DFT results

A surface Mo atom (bonded to 10 Mo, and to Si of the adsorbate; level with the adsorbate-free surface's top heavy atom) beside the adsorbed product of the step SiMe3(NMe2) → SiMe3* + NMe2* on clean Mo(110) (θ = 0.89 nm⁻²) was studied in r2SCAN ΔSCF on r2SCAN+rVV10 geometries (remark: its lab check passed, but had no case like this; the product may have lower forms), where its E_B(Mo 3d5/2) (E_F = 0, calibrated to one experimental line) equals 227.59 eV, its ΔBE(Mo 3d5/2) vs. the substrate peak equals -0.31 eV, its initial-state component of the Mo 3d5/2 binding energy shift with respect to the substrate line equals -0.23 eV and its final-state relaxation term in BE(Mo 3d5/2) − BE(substrate Mo 3d5/2) equals -0.08 eV.